Computed values

Compound; Space group; Theory; Result
TlPbBr₂Cl; Cmcm; a fit to the RPA's screening (on r2SCAN's bands); range-separation parameter μ 1.15 Å⁻¹
RbMnFeF₆; F4̄3m; r2SCAN+U; magnetization M 0.0 μ_B/atom
scandium orthoaluminate perovskite; Pnma; the RPA on formation and cohesion (on PBEsol's orbitals); "compound formation energy from RPA total energies -3.55 eV/atom; cohesive energy in the random-phase approximation 6.36 eV/atom"
bromine(I) fluoride; Cc; r2SCAN+rVV10; volume per atom 22 A^3/atom
Li₂AuCl₃; P2/c; r2SCANh; magnetization M 0.0 μ_B/atom
Tm₅Al₂Si; I4/mcm; r2SCAN; "mass per unit volume 8.04 g/cm^3; energy relative to the most stable decomposition products 35 meV per atom; electronic DOS g(E_F) 0.69 per eV per atom"
AgCa2SbSe4; Cmmm; r2SCAN+rVV10; formation energy per atom -1.3 eV/atom
BeAlB₂; P3m1; r2SCAN; magnetization M 0.0 μ_B/atom
trirutile-type nickel tantalate; -; a test of r2SCAN+U's magnetic order (no splitting calculated); HSE06 mean altermagnetic band splitting 0.000 eV
calcium dioxide; Pnma; DD-RSH-CAM; offset of the lowest direct gap above the band gap calculated with DD-RSH-CAM 0.36 eV
LiMnBi; P4/nmm; r2SCAN linear response; θ_CW (linear response) -2053 K
Mn₂Pd₄AlSb; P4/mmm; r2SCAN; formation energy per atom -0.6 eV/atom